{"compound": "the first transition state in the aqueous cleavage of the Zr-O bond of Zr(OH)3-OZr(OH)3 (a cluster model of ZrO2) by Cl⁻", "system": "3 further explicit waters, etchant at 1 mol/L, a path on which the metal first binds the new group; at this point: Zr-Cl forms", "method": "ωB97M-V/SMD//B3LYP-D4", "Wiberg index of the developing Zr···Cl bond": 0.19}